DFT results

[PET-MAD-S 1.6 (machine-learned potential)] W-Pt-Zn compound WPt6Zn (space group No. 123), neutral platinum antisite on the zinc site, 32-atom cell, chemical potentials of the pure elements: defect formation energy = 1.56 eV
[PBEsol] tin bismuth selenide (Sn5BiSe6) (space group No. 12), (010) facet, 6.2-Å-thick slab: calculated band gap = 0.00 eV